First-principles data

DFT-PBEsol run on Ti3CrCN3 [R3m], Sn substituting for Ti (site 1 of 3), with 8.33% tin finished: density of states within about 0.4 eV of the Fermi energy = 0.367 states/eV per atom, spin polarization near the Fermi level = 1.94 %, net spin magnetic moment per cell = 8.36 μ_B, largest on-site spin moment = 2.008 μ_B
N12 run on Ti4InBiN2 [P-6m2] finished: density of states within about 0.2 eV of the Fermi energy = 0.682 states/eV per atom
DFT (LDA) run on TiPtNiZn [I-4m2] (remark: doubtful: it includes the strain energy of another functional's geometry) finished: formation enthalpy = -0.65 eV per atom
DFT-r2SCAN run on MgCu2SiSe4 [I-42m], (100)-oriented surface, 8.5 Å thick layer (remark: doubtful: the cells may differ in a second way, such as a distortion that only some of them made, so their differences needn't come from the stated change) finished: VBM depth below vacuum = 5.47 eV
DFT-r2SCAN run on B4P3Sb [I-42m] finished: hole effective mass (harmonic mean over directions) = 0.264 m₀
AM05 run on orthorhombic inverse perovskite Sr3SiO, (001)-oriented surface, 10.6 Å thick layer finished: VBM depth below vacuum = 0.54 eV
DFT-r2SCAN run on AuCu5Sn6 [P-31m], (11-20)-oriented surface, 3.6 Å thick layer finished: surface energy σ = 0.67 J/m²
DFT-r2SCAN run on Ta5W [Cmmm], (010)-oriented surface, 13.9 Å thick layer finished: avg. NN distance rNN = 2.780 angstrom, slab thickness d between the centres of the outermost atoms = 11.52 angstrom, minimum nearest-neighbour distance = 2.737 angstrom